{"compound": "TiVS2", "space_group": "P312, no. 149", "method": "r2SCAN", "enthalpy of formation [eV per atom]": -1.30}
{"compound": "HfZrAl4", "space_group": "F-43m, no. 216", "method": "HSE06", "remark": "doubtful: it includes the strain energy of another functional's geometry", "enthalpy of formation [eV per atom]": -0.56}
{"compound": "Mg3Y4Fe2", "space_group": "P2/m, no. 10", "method": "HSE06", "remark": "doubtful: it relaxed to a cell whose proportions differ from the given one's by over 8%", "enthalpy of formation [eV per atom]": -0.03}
{"compound": "KAlSe2", "space_group": "I4/mcm, no. 140", "method": "HSE06", "remark": "doubtful: it includes the strain energy of another functional's geometry", "enthalpy of formation [eV per atom]": -1.26}
{"compound": "Ba2SrRhSe6", "space_group": "Fm-3m, no. 225", "method": "r2SCAN", "enthalpy of formation [eV per atom]": -1.23}
{"compound": "TiNiC2", "space_group": "P4/nmm, no. 129", "method": "PBEsol", "enthalpy of formation [eV per atom]": -0.23}
{"compound": "zirconium monosulfide", "space_group": "P-62m, no. 189", "method": "SCAN", "remark": "doubtful: it includes the strain energy of another functional's geometry", "enthalpy of formation [eV per atom]": -1.59}
{"compound": "La2Pd4Pt2Al", "space_group": "C2/m, no. 12", "method": "PET-OMat-S (machine-learned potential)", "enthalpy of formation [eV per atom]": -0.92}
{"compound": "V2TeSe6", "space_group": "P-31m", "method": "LAK", "remark": "doubtful: it includes the strain energy of another functional's geometry", "enthalpy of formation [eV per atom]": -0.39}
{"compound": "Pt3Rh2CuAl6", "space_group": "Cmmm, no. 65", "method": "AM05", "remark": "doubtful: it includes the strain energy of another functional's geometry", "enthalpy of formation [eV per atom]": -0.88}
{"compound": "Sr2RhPtSi2", "space_group": "P-4m2, no. 115", "method": "SevenNet-l3i5 (machine-learned potential)", "remark": "doubtful: it relaxed to a cell whose proportions differ from the given one's by over 8%", "enthalpy of formation [eV per atom]": -0.78}
{"compound": "Ca2IrRhZn4", "space_group": "Amm2, no. 38", "method": "vdW-DF-cx", "remark": "doubtful: it includes the strain energy of another functional's geometry", "enthalpy of formation [eV per atom]": -0.35}
{"compound": "Au2InSb2", "space_group": "P6_3/mmc, no. 194", "method": "r2SCAN", "enthalpy of formation [eV per atom]": -0.04}
{"compound": "Nb3C2", "space_group": "P4/mbm", "method": "OFR2", "enthalpy of formation [eV per atom]": -0.32}
{"compound": "Bi2LaAlO6", "space_group": "P4/mmm, no. 123", "method": "MS0", "enthalpy of formation [eV per atom]": -1.67}
{"compound": "ZnTiN2", "space_group": "P3m1", "method": "PET-OMat-S (machine-learned potential)", "enthalpy of formation [eV per atom]": -0.85}
{"compound": "Hf3Ru2Ni", "space_group": "I4/mmm, no. 139", "system": "I4/mmm order with 56% unlike pairs", "method": "MACE-MPA-0 (machine-learned potential)", "enthalpy of formation [eV per atom]": -0.66}
{"compound": "Ti2SiGe", "space_group": "Pmmm, no. 47", "method": "LDA", "remark": "doubtful: it includes the strain energy of another functional's geometry", "enthalpy of formation [eV per atom]": -0.56}
{"compound": "Ta4AuC2Bi", "space_group": "P-6m2, no. 187", "method": "PET-MAD-S 1.6 (machine-learned potential)", "enthalpy of formation [eV per atom]": -0.32}
{"compound": "CdHg7Te8", "space_group": "R3m, no. 160", "method": "AM05", "remark": "doubtful: it includes the strain energy of another functional's geometry", "enthalpy of formation [eV per atom]": -0.23}
{"compound": "Mn5Pb2Al", "space_group": "I4/mmm", "method": "r2SCAN", "remark": "doubtful", "enthalpy of formation [eV per atom]": 0.12}
{"compound": "Ni2Ge", "space_group": "P63/mmc", "method": "r2SCAN", "enthalpy of formation [eV per atom]": -0.25, "expt.": "Ni2Ge (Pnma): formation enthalpy -110.1 kJ/mol"}
{"compound": "Pb2Zn5S5Se2", "space_group": "R3m, no. 160", "method": "r2SCAN", "enthalpy of formation [eV per atom]": -0.74}
{"compound": "In2Al6Sb5As3", "space_group": "P3m1, no. 156", "method": "HSE06", "remark": "doubtful: it includes the strain energy of another functional's geometry", "enthalpy of formation [eV per atom]": -0.33}